First-principles data

DFT (r2SCAN) predicts that Li3BiO4 (space group I-43m) has a formation enthalpy of -1.6 eV per atom.
DFT (r2SCAN) predicts that a neutral scandium vacancy (V_Sc) (next to 4 Hf and 8 Zr) in ordered ScHf0.5Zr2Ti0.5 (space group P4/mmm, #123) (32-atom supercell, referenced to the pure elements) has a defect formation enthalpy ΔH_f of 2.4 eV.
SCAN+rVV10 predicts that FNb2O7Sb (space group Cmmm, #65) has a formation enthalpy of -2.6 eV per atom.
r2SCAN+D4 gives Au2Se4SiSr (space group I222, #23) a reciprocal of the direction-averaged inverse hole effective mass of 0.482 m0.
DFT (r2SCAN) predicts that a (010) slab of AsGa3NP (space group Imm2, #44) (7.4 Å thick film) has a conduction band minimum below the vacuum level of 4.5 eV.
PET-MAD-S 1.6 (machine-learned potential) predicts that Al5As2N3 (space group C2, #5) has a G_Hill of 76.44 GPa, a Hill-averaged Young's modulus of 193.8 GPa, a max. Γ phonon freq. (computed cell) of 622.6 cm⁻¹, a Poisson's ratio (Voigt–Reuss–Hill average) of 0.268, an empirically predicted hardness H_V of 11.54 GPa and a polycrystalline P-wave velocity of 7.978 km s⁻¹.
DFT (r2SCAN) predicts that gallium on the silicon site (Ga_Si) in Ni2Si2Zr (space group I4/mmm, #139) (25% Ga substitution) has an electronic density of states near the Fermi level (within about 0.4 eV) of 0.648 states/eV per atom.
DFT (r2SCAN) gives neutral antisite copper on the sulfur sublattice (Cu_S) in a sheet of CrCu2S4 (28 atoms/cell) (remark: doubtful) a work function Φ of 5.2 eV.
hybrid DFT (HSE06) predicts that NbNiRh (space group Amm2, #38) has a calculated band-gap energy of 0.0 eV.
DFT (PBEsol) predicts that a (10-10) slab of N2TaY (space group R-3m, #166) (3.7 Å thick film) has a work function Φ of 3.4 eV.
DFT (r2SCAN) gives NbRu3Ta2 (space group P4/mmm, #123) a calculated band-gap energy of 0.0 eV.
In the lab, undoped Mg0.5Zn0.5Ga2O4 (alloy, spinel, Fd-3m) shows a band gap of 4.75 eV (single crystal). DD-r2SCANH gives a neutral gallium vacancy (V_Ga) (6-fold site) in ordered Mg0.5Zn0.5Ga2O4 (space group R3m, #160) (56 atoms/cell) (remark: doubtful) a calculated largest energy gap near the Fermi level of 2.027 eV and a calculated E_gap (HOMO-LUMO) of 2.027 eV.
DFT (r2SCAN) gives AuIn4PdSr2 (space group Amm2, #38) a unit-cell edge length a of 7.865 Å, a b lattice parameter of 4.573 Å and a length of lattice vector c of 11.24 Å.
MS-B86bl gives ordered NbMoS1.5Se2.5 (space group Cm, #8) (remark: doubtful: it includes the strain energy of another functional's geometry) a formation enthalpy of -0.8 eV per atom.
vdW-DF2 predicts that a neutral Al-on-As antisite in Al4PAs2Sb (space group Amm2) (32-atom cell, from the pure elements) (remark: doubtful: it includes the strain energy of another functional's geometry) has a defect formation enthalpy ΔH_f of 2.7 eV.
DFT (r2SCAN) gives a (001)-oriented slab of Ni4O5Zn (t_film ≈ 7 Å, surface ∥ parent {110}_cubic, outermost Ni → Mn) an IP of 3.9 eV.
DFT-LDA predicts that lanthanum on the barium site (La_Ba) in Ba2BiI (space group R-3m, #166) (sublattice concentration 1/14) (remark: doubtful: it includes the strain energy of another functional's geometry) has an energy of substitution of 0.4 eV.
rVV10 predicts that BBiCaS4 (space group C2/m, #12) has a lowest q = 0 optical phonon frequency ν_opt (minus sign if imaginary) of 21.12 cm⁻¹.
hybrid DFT (HSE06) gives a (010) slab of Al3As3Ga3PSb2 (space group Cm, #8) (6.1 Å thick film) a calculated lowest direct band-gap energy E_dir of 1.140 eV.
In the lab, undoped GeSe (orthorhombic, Pnma) shows a band gap of 1.16 eV. DFT-LDA gives Cu substituting for Ge in alpha-GeSe (space group Pnma) (1 in 16) a calculated largest energy gap near the Fermi level of 0.743 eV and a calculated E_gap (HOMO-LUMO) of 0.000 eV.
r2SCAN+rVV10+SOC gives a neutral platinum vacancy (V_Pt) (site 3 of 4) in HfPt9Sn2 (space group P4/mmm, #123) (24 atoms/cell) (remark: doubtful: the average over energy may be far from the value at the Fermi level itself, and can even change the other way) an electronic density of states near the Fermi level (within about 0.4 eV) of 0.329 states/eV per atom.
hybrid DFT (HSE06) predicts that a neutral titanium vacancy (V_Ti) in TeTi2 (space group I4/mmm, #139) (27 atoms/cell) has an electronic density of states near the Fermi level (within about 0.4 eV) of 0.549 states/eV per atom.
DFT (r2SCAN) predicts that a (110) slab of Pd3Te2 (space group Cmcm, #63) (7.4 Å thick film) has a work function Φ of 4.7 eV.
DFT-LDA predicts that a (110) slab of AgSbSn (space group F-43m, #216) (9.5 Å thick film) (remark: doubtful: it includes the strain energy of another functional's geometry) has a surface energy σ of 0.7 J/m2.
rVV10 gives an ultrathin sheet of IScTe (space group Pmmn, #59) (2-layer stack) a conduction band minimum below the vacuum level of 4.6 eV.
DFT (PBEsol) predicts that a neutral Al-on-Ca antisite (4-fold site) in Ca4ZnAl (space group P4/mmm) (24-atom cell) has an electronic density of states near the Fermi level (within about 0.4 eV) of 0.716 states/eV per atom.
DFT (r2SCAN) gives CoPdRu2Si6W2 (space group Fmm2, #42) a volumetric mass density of 8.186 g/cc, a nearest-neighbor distance averaged over all atoms of 2.392 Å, a unit-cell edge length a of 8.006 Å, a b lattice parameter of 8.126 Å, a length of lattice vector c of 11.27 Å and a Co–neighbour distance averaged over the 8 closest atoms of 2.367 Å.
DFT (r2SCAN) gives Be3Mn4O12SeSi3 (space group P-43n, #218) (remark: not the ground state) a G_Hill of 46.09 GPa, a Hill-averaged Young's modulus of 123.0 GPa, a C11 of 173.0 GPa, a C12 of 100.0 GPa, a C44 of 53.88 GPa and a largest single-site spin moment (m_max) of 4.273 μB.
TM gives a neutral N interstitial in Zr3Co2Zn (space group P4/mmm) (24-atom cell, from the pure elements) (remark: doubtful: it includes the strain energy of another functional's geometry) a defect formation enthalpy ΔH_f of -2.9 eV.
MS0 predicts that the (100) surface of IrRh (space group Pmmn) (12.1 Å film) (remark: doubtful) has an electronic density of states near the Fermi level (within about 0.2 eV) of 1.265 states/eV per atom.
DFT (PBEsol) gives the (100) surface of Nb3Ru4Cu (space group I4/mmm) (4.4 Å film) (remark: doubtful) an electronic density of states near the Fermi level (within about 0.2 eV) of 0.763 states/eV per atom.
r2SCAN+rVV10 gives aluminum on the cobalt site (Al_Co) (site 3 of 3) in Co3NiPd2Pt2 (space group P-4m2, #115) (sublattice concentration 1/12) (remark: doubtful: it includes the strain energy of another functional's geometry) an energy of substitution of -2.1 eV.